DFT results

1. TaCaBa2O6 in C2/m, monoclinic, -0.5% biaxial strain in the (001) plane: MS1 V/N 15.5 Å3/atom